Computed values

[RPBE//r²SCAN+rVV10] β-Si3N4(0001) with 6.0 OH and 6.0 NH per nm², after replacing 6.0 OH per nm² by Cl, reaction OH(surface) + 1/2 Cl2(g) → Cl(surface) + 1/2 O2(g) + 1/2 H2(g), 1.50 nm^2 surface supercell (remark: not checked against measurements; the starting surface has a lower form): mean reaction energy (from zero up to this coverage) = 1.70 eV
[DD-PBE0] F on O's site in amorphous In-Ga-Zn oxide (In:Ga:Zn = 4:1:1), at an O site originally bonded to In at 2.07 Å, In at 2.10 Å, In at 2.23 Å, Fermi level at the conduction band minimum, against ½F2 and ½O2 (remark: a learned potential made the glass; not checked against measurements; one site in one model): formation energy (charge +1) = -1.43 eV
[HSE06 on r²SCAN geometries] amorphous InGaZnO4 of low density (5.53 g/cm³), O atom (bonded to 2 Ga and 1 Zn; 2.88 Å from the defect) at an O vacancy holding one H (charge +1; as H on metal; the missing O was bonded to 1 In, 1 Ga and 1 Zn; nearest metals Ga at 1.7 Å, Zn at 2.0 Å, In at 2.3 Å, Ga at 2.8 Å and Ga at 3.3 Å) (remark: such values missed their lab check; a learned potential made the glass; includes a lasting rearrangement of the glass): quadrupole coupling C_Q of ¹⁷O = 6.09 MHz
[transition-state theory on RPBE//r²SCAN+rVV10] hydroxylated α-cristobalite SiO2(101) with 4.9 single silanols per nm², reaction O-MoCl2(OH)2* + H2O → O-MoCl(OH)3* + HCl (co-reactant's ligand exchange; following O-H* + MoCl5 → O-MoCl4* + HCl and then O-MoCl4* + H2O → O-MoCl3(OH)* + HCl and then O-MoCl3(OH)* + H2O → O-MoCl2(OH)2* + HCl; the grafted Mo is bonded to one O of the surface), periodic surface cell, 1.63 nm² (remark: r2SCAN+rVV10 missed its lab check on barriers; a lower path may exist; other bonds change too; the products lie above the transition state): log10 of the rate of crossing the barrier in s⁻¹ (from the gas at 1 Torr, per free site, 100 °C) = -2.7, log10 of the rate of crossing the barrier in s⁻¹ (from the gas at 1 Torr, per free site, 200 °C) = -1.8, log10 of the rate of crossing the barrier in s⁻¹ (from the gas at 1 Torr, per free site, 300 °C) = -1.3, log10 of the rate of crossing the barrier in s⁻¹ (from the gas at 1 Torr, per free site, 400 °C) = -0.9, log10 of the rate constant of crossing the barrier in s⁻¹ (from the adsorbed state, 100 °C) = 6.5
[RPBE on rescaled r²SCAN geometries] niobium metal in Im-3m, self-supporting film (orientation (111), thickness 1.15 nm), 12 ML, T = 300 K, I ∥ [1-21] (remark: not checked against measurements; functionals differ widely on its moments): ballistic conductance per width = 7.20 G₀/nm, ballistic conductance per cross-sectional area = 0.482 ×10¹⁵ S/m², ratio to the bulk's ballistic conductance per area = 0.261, ratio to the bulk's conductivity (at the same constant relaxation time) = 0.0967
[r²SCAN] amorphous In-Ga-Zn oxide (In:Ga:Zn = 4:2:3), O atom (bonded to 2 In and 2 Zn; 2.79 Å from the defect) at an O vacancy (charge 0; the missing O was bonded to 2 In and 2 Zn; nearest metals In at 1.7 Å, In at 2.2 Å, Zn at 2.2 Å, Zn at 2.6 Å and In at 3.4 Å) (remark: not checked against measurements; a learned potential made the glass; with the core hole its sign may differ): initial-state O 1s binding-energy shift (relative to its element's mean in the defect-free film) = 0.21 eV, initial-state O 1s binding-energy shift (relative to the same atom without the defect) = -0.05 eV
[scalar-relativistic Hartree-Fock] oxygen–zirconium neutral-atom pair in isolation, head-on approach along the lowest potential curve found, at the stated c.m. energy (remark: not checked against measurements): distance of closest approach (at 1 eV) = 1.353 Å, distance of closest approach (at 3 eV) = 1.307 Å, distance of closest approach (at 10 eV) = 1.198 Å, distance of closest approach (at 30 eV) = 1.041 Å, distance of closest approach (at 100 eV) = 0.839 Å, distance of closest approach (at 300 eV) = 0.646 Å
[r²SCAN] diamond cubic silicon in Fd-3m, Al_Si-Al_Si complex, lowest-energy configuration for each charge state: transition level above valence band (0/-1) = 0.25 eV, pressure coefficient of the transition level's height above the valence band (0/-1) = -4 meV/GPa, pressure coefficient of the transition level's depth below the conduction band (0/-1) = -14 meV/GPa
[HSE06-D3(BJ)//r²SCAN+rVV10] adsorbate-free m-HfO2(-111), reaction Hf(CH3COO)* + CH3COOH(g) → Hf(CH3COO)2* + H* (on O) at a top Hf atom (originally bonded to 6 O), 1.31 nm^2 surface supercell (remark: not checked against measurements; a state may be metastable): reaction energy of the ligand's uptake = -2.11 eV
[r²SCAN+rVV10 with PBEsol's Born charges and ε∞] LaYbO3 with the perovskite structure, stress-free Pnma structure, pseudocubic axes a ≤ b ≤ c, single domain, 0 K, constant strain: lowest principal static permittivity = 26.2, middle principal static permittivity = 29.5, highest principal static permittivity = 34.7
[harmonic transition-state theory on optB88-vdW//rev-vdW-DF2] reaction Rh(Me-amd)(CO)2* → Rh(Me-amd)(CO)* + CO* on Si-terminated MnP-type RhSi(011) (axes b < a < c), Me-amd: N,N'-dimethylacetamidinate (remark: the same calculation in rev-vdW-DF2 missed its lab check on barriers; the saddle has no imaginary mode on a rigid slab): log10 of the forward rate constant in s⁻¹ (200 °C) = 5.6, log10 of the forward rate constant in s⁻¹ (300 °C) = 6.9, log10 of the forward rate constant in s⁻¹ (400 °C) = 7.8, log10 of the backward rate constant in s⁻¹ (300 °C, per site at unit coverages) = 5.0, log10 of the reaction probability per collision from the gas (300 °C) = 0.0
[ωB97M-V//ωB97X-D3(BJ)] reaction YBr2(g) + e⁻ → YBr⁺(g) + Br(g) + 2e⁻ (remark: not checked against measurements): thermochemical threshold energy at 0 K = 10.73 eV
[optB88-vdW//r²SCAN+rVV10] W(110)-(2×1)-O (0.5 ML, threefold hollow sites), butanethiol adsorbed, simulation cell cross-section 1.13 nm² (remark: not checked against measurements): molecular adsorption energy (negative if bound) = -1.33 eV
[RPBE//rev-vdW-DF2] reaction Co(CO)4(g) + SiH3CH3(g) → CoSi(s) + 4 CO(g) + 3/2 H2(g) + CH3(g) (remark: this method missed its lab check, putting depositions too far uphill): electronic reaction energy = 3.14 eV, reaction free energy with each gas at 1 bar (200 °C) = 0.09 eV, reaction free energy with each gas at 1 bar (300 °C) = -0.48 eV, reaction free energy with each gas at 1 bar (400 °C) = -1.04 eV
[HISS] α-Al2O3 in R-3c, Hf on Al's site, net spin 1 μB at charge 0 and 0 μB at charge -1 (remark: a lower electronic state was found; one vibration describes it poorly; such barriers missed their lab check, and real ones can be far lower): classical capture barrier from the configuration-coordinate curves (electron capture at charge 0) = 0.40 eV, Marcus capture barrier (electron capture at charge 0) = 0.14 eV
[a collision-limit estimate on CCSD(T)//PBE0-D3(BJ)] gas-phase reaction [InMe2(SH)]2 → 2 InMe2(SH) (remark: not checked against measurements): log10 of an upper bound on the high-pressure rate constant in s⁻¹ (200 °C) = 4.9, log10 of an upper bound on the high-pressure rate constant in s⁻¹ (300 °C) = 7.6, log10 of an upper bound on the high-pressure rate constant in s⁻¹ (400 °C) = 9.5
[rev-vdW-DF2] reaction CH3C(CH3)CHC(CH3)CH3* → Hdmpd* + H* on Ru(0001), Hdmpd: 2,4-dimethyl-1,3-pentadiene (remark: not checked against measurements): reaction energy (each species adsorbed separately) = -0.53 eV
[r²SCAN+rVV10] Si0.5Ge0.5(100)-2×1 surface with one hydrogen atom bonded to each end of every dimer, (dimethylamino)trimethylsilane adsorbed, simulation cell cross-section 1.22 nm² (remark: not checked against measurements; one random arrangement of the alloy): molecular adsorption energy (negative if bound) = -0.46 eV
[r²SCAN on r²SCAN+rVV10 geometries] hydrogenated amorphous silicon, with 10% H (modelled as H12Si108), reaction Si-Si + HF → Si-F + H-Si of one molecule with one Si-Si bond, mean over 2 typical bonds (remark: barely checked against measurements; a learned potential made the glass; some cells of the glass have a lower form; probably about 0.2 eV too low, to judge by coupled cluster on molecules; many such bonds gave no path): transition-state energy (relative to the free gas and the empty glass) = 1.60 eV
[HSE06 on r²SCAN geometries] amorphous In-Ga-Zn-O (In:Ga:Zn = 2:1:1), O atom (bonded to 3 In and 1 Zn; 3.33 Å from the defect) at interstitial H (charge -1; as a hydroxyl; nearest metals In at 2.6 Å, In at 2.7 Å, Zn at 2.8 Å, Ga at 2.8 Å and Zn at 3.2 Å) (remark: such values missed their lab check; a learned potential made the glass; it may ionize in a larger cell; metals trap two of the electrons, and in HSE06 such forms are almost never as stable as charge +1): quadrupole coupling C_Q of ¹⁷O = -2.84 MHz
[HSE06 on r²SCAN geometries] amorphous In-Ga-Zn-O (In:Ga:Zn = 1:3:2), O atom (bonded to 1 In, 2 Ga and 1 Zn; 3.34 Å from the defect) at an O vacancy holding two H (charge +2; as one H on metal and a hydroxyl; the missing O was bonded to 1 Ga and 3 Zn; nearest metals Ga at 1.7 Å, Zn at 2.1 Å, Zn at 2.2 Å, Zn at 2.7 Å and Ga at 3.0 Å) (remark: such values missed their lab check; a learned potential made the glass; includes a lasting rearrangement of the glass): quadrupole coupling C_Q of ¹⁷O = 3.79 MHz
[r²SCAN ΔSCF on r²SCAN+rVV10 geometries] 4H-SiC(0001), with one H on each top Si atom, O atom (in OH; bonded to H, and to Si of the surface; donating an H bond to N) of reacted N2O (split into N2 (with no bond to the surface) and OH (with H from the slab, on Si)), coverage 1.02 per nm² (remark: not checked against measurements; other products may be lower): core-level O 1s binding-energy shift (relative to O bonded to N in gaseous N2O) = -4.63 eV, initial-state part of the O 1s shift (relative to O bonded to N in gaseous N2O) = -2.38 eV, final-state (screening) part of the O 1s shift (relative to O bonded to N in gaseous N2O) = -2.25 eV
[HSE06 on r²SCAN geometries] amorphous In-Ga oxide (In:Ga = 3:1), O atom (bonded to 3 In and 1 Ga; 3.29 Å from the defect) at interstitial H (charge -1; as a hydroxyl; nearest metals In at 2.6 Å, In at 2.8 Å, In at 2.8 Å, In at 2.9 Å and Ga at 3.0 Å) (remark: such values missed their lab check; a learned potential made the glass; the structure isn't a minimum in HSE06; it may ionize in a larger cell; metals trap two of the electrons, and in HSE06 such forms are almost never as stable as charge +1; includes a lasting rearrangement of the glass): quadrupole coupling C_Q of ¹⁷O = -2.66 MHz
[DFT-LDA] Hf0.5Zr0.5O2 (polar orthorhombic, No. 29) doped with Ca and Nb on 6.25% and 12.5% of the cation sites respectively, zero stress, single Hf13Zr13Nb4Ca2O64 SQS, single domain, axis 1 ∥ long axis, axis 3 ∥ P (fluorite reference) (remark: not checked against measurements): piezoelectric constant e33 = -1.78 C/m², piezoelectric constant e31 = -1.38 C/m², piezoelectric constant e32 = -1.62 C/m², piezoelectric constant e15 = -0.11 C/m², piezoelectric constant e24 = 0.88 C/m²
[PBE0-D3(BJ)//ωB97X-D3(BJ)] the gas-phase dissociative ionization e⁻ + SiCl2(PMe3) → SiCl(PMe3) + Cl⁺ + 2 e⁻ (remark: not checked against measurements): thermochemical threshold energy at 0 K = 17.14 eV
[r²SCAN] CaF2-type cobalt disilicide, magnesium–vacancy pair moving on the cobalt sublattice, path: the lowest for long-range travel (remark: not checked against measurements): migration barrier = 3.26 eV, migration volume (positive if pressure raises the barrier) = 4.9 Å³, slope of the migration barrier with tensile biaxial strain in the (001) plane (minimum over orientations) = -150 meV/%, slope of the migration barrier with tensile biaxial strain in the (001) plane (maximum over orientations) = 8 meV/%, slope of the migration barrier with tensile strain under uniaxial stress along [100] (minimum over orientations) = -50 meV/%, slope of the migration barrier with tensile strain under uniaxial stress along [100] (maximum over orientations) = 49 meV/%
[DLPNO-CCSD(T)/CBS//B3LYP-D4 plus ωB97M-V/SMD solvation] B–F bond cleavage in [BF3–F]⁻ via acid hydrolysis with aqueous H3O⁺, 3 additional explicit water molecules, 1 M etchant, direct pathway without adduct formation (remark: this method missed its lab check; the change with temperature is unreliable): log10 of the Eyring rate per bond in s⁻¹ (80 °C, 1 mol/L of etchant) = -5.7, log10 of the Eyring rate per bond in s⁻¹ (160 °C, 1 mol/L of etchant) = -3.5
[r²SCAN] ordered Sc0.125Al0.875N in Cm, Ge_Al center, chemically ordered alloy, 2a site, 4 N neighbors, mean bond length 1.91 Å (remark: this charge state isn't settled): distance from the Ge atom to its nearest neighbour, N (charge 0) = 1.92 Å, displacement of the Ge atom from the lattice site (charge 0) = 0.07 Å, distance from the Ge atom to its nearest neighbour, N (charge -1) = 1.99 Å, displacement of the Ge atom from the lattice site (charge -1) = 0.24 Å, distance from the Ge atom to its nearest neighbour, N (charge -2) = 2.12 Å, displacement of the Ge atom from the lattice site (charge -2) = 0.30 Å
[rev-vdW-DF2//r²SCAN+rVV10] clean Cu(111), reaction Hf(NMe2)4 → C8H23HfN4* + H* (by C-H scission; Hf(NMe2)4 = tetrakis(dimethylamido)hafnium) at a full inhibitor layer of diethyl sulfide (bound by Et2S → C4H9S* + ½ H2; 2.7 per nm²), simulation cell cross-section 1.48 nm² (remark: not checked against measurements; the inhibitors move aside, over an unknown barrier): transition-state energy (relative to the separated reactants) = 1.04 eV, activation barrier (from the adsorbed state) = 1.68 eV
[HSE06 on r²SCAN geometries] amorphous In-Ga-Zn-O (In:Ga:Zn = 3:2:1), In atom (neighbours O at 2.04, 2.07, 2.14 and 2.14 Å; H at 2.43 Å; nearest metal Ga at 3.25 Å; 2.43 Å from the defect) at interstitial H (charge 0; as H on metal; nearest metals Ga at 1.9 Å, In at 2.4 Å, In at 2.5 Å, In at 2.6 Å and Ga at 2.9 Å) (remark: a learned potential made the glass; this form is never the stable one in HSE06): net s spin on the atom (in its PAW sphere) = -0.005 electrons, net p spin on the atom (in its PAW sphere) = -0.005 electrons, net d spin on the atom (in its PAW sphere) = 0.002 electrons
[LDA on r²SCAN+rVV10 geometries] Pt(111)/wz-Al0.67Sc0.33N(0001)/Pt(111) heterostructure under short-circuit conditions, 8 cation planes thick, ordered alloy with zigzag chains of the rarer cation, fcc Pt strained to fit the film, abrupt single-domain model, with 1/3 N added for each outermost cation at its top interface, polarized toward the top interface (remark: not checked against measurements): out-of-plane electric field in the film (negative if it opposes the polarization) = 1.9 MV/cm
[RPBE//rev-vdW-DF2] reaction Ti(NH3)CpCl3* → TiCpCl3* + NH3* on N/Ti-terminated TiN(100): activation barrier from the adsorbed reactant = 0.35 eV